DFT results

## BaPtGa in P63/mmc, #194, on the lattice of SrPtGa
r2SCAN results
density of states within about 0.2 eV of the Fermi level: 0.593 states/eV per atom
Drude plasma energy (mean over directions): 4.760 eV
Drude plasma energy (in the basal plane): 5.159 eV
Drude plasma energy (along c): 3.839 eV
resistivity times mean free path, ρλ (mean over directions): 14.28 10⁻¹⁶ Ω m²
resistivity times mean free path, ρλ (in the basal plane): 13.25 10⁻¹⁶ Ω m²

## ScHfZr2 in Cmmm, #65
PBEsol results
density of states within about 0.2 eV of the Fermi level: 1.424 states/eV per atom
mean Fermi velocity: 3.596 10⁵ m/s
shear modulus (Hill average): 39.60 GPa
Young's modulus (Hill average): 103.4 GPa
Drude plasma energy (mean over directions): 5.186 eV
resistivity times mean free path, ρλ (mean over directions): 7.609 10⁻¹⁶ Ω m²

## LaAuZn2Sn in I4mm, #107
PBEsol results
density of states within about 0.2 eV of the Fermi level: 0.417 states/eV per atom
shear modulus (Hill average): 28.98 GPa
Young's modulus (Hill average): 78.02 GPa
elastic constant C11: 132.4 GPa
elastic constant C12: 47.49 GPa
elastic constant C13: 73.32 GPa

## Sr3CaAu in Pm-3m, #221
WC results
density of states within about 0.2 eV of the Fermi level: 0.848 states/eV per atom

## CuAg3In2 in P2/m, #10
r2SCAN results
density of states within about 0.2 eV of the Fermi level: 0.291 states/eV per atom
Drude plasma energy (mean over directions): 8.219 eV
resistivity times mean free path, ρλ (mean over directions): 9.567 10⁻¹⁶ Ω m²

## Hf2WRu in P4/mmm, #123
LDA results
density of states within about 0.2 eV of the Fermi level: 0.737 states/eV per atom
mean Fermi velocity: 5.651 10⁵ m/s

## LaPtSn in P-6m2, -1.2% biaxial strain in the (11-20) plane
rMS-RPBEl results
density of states within about 0.2 eV of the Fermi level: 0.494 states/eV per atom
mean Fermi velocity: 4.515 10⁵ m/s
energy relative to the unstrained cell: 1.733 meV/atom
mean in-plane stress, positive in tension: -0.947 GPa

## NbWSSe3 in P3m1, #156, at 8 GPa
optPBE-vdW results
density of states within about 0.2 eV of the Fermi level: 0.471 states/eV per atom

## CaIr2BP in I4mm
r2SCAN results
density of states within about 0.2 eV of the Fermi level: 0.235 states/eV per atom
Drude plasma energy (mean over directions): 4.112 eV
Drude plasma energy (in the basal plane): 3.845 eV
Drude plasma energy (along c): 4.599 eV
resistivity times mean free path, ρλ (mean over directions): 19.42 10⁻¹⁶ Ω m²
resistivity times mean free path, ρλ (in the basal plane): 20.99 10⁻¹⁶ Ω m²

## AlZr2Ti in P4/mmm, #123, on the lattice of MgZr2Ti
N12-SX results
density of states within about 0.2 eV of the Fermi level: 0.602 states/eV per atom
mean Fermi velocity: 4.302 10⁵ m/s

## Y2AgGe in Amm2, #38, on the lattice of Y2AgSi
HSE06 results
density of states within about 0.2 eV of the Fermi level: 0.450 states/eV per atom
mean Fermi velocity: 3.498 10⁵ m/s

## CdMgPtSb in F-43m, #216
PBEsol results
density of states within about 0.2 eV of the Fermi level: 0.523 states/eV per atom
mean Fermi velocity: 6.801 10⁵ m/s

## YScCuIn in F-43m
WC results
density of states within about 0.2 eV of the Fermi level: 0.890 states/eV per atom
mean Fermi velocity: 2.107 10⁵ m/s

## La2InCu in Fm-3m
LDA results
density of states within about 0.2 eV of the Fermi level: 1.132 states/eV per atom
mean Fermi velocity: 2.573 10⁵ m/s

## CuGePTe in R3m, #160
r2SCAN+SOC results
density of states within about 0.2 eV of the Fermi level: 0.276 states/eV per atom
mean Fermi velocity: 4.003 10⁵ m/s

## C15 NaPt2 in Fd-3m, #227
optB88-vdW results
remark: doubtful
density of states within about 0.2 eV of the Fermi level: 0.423 states/eV per atom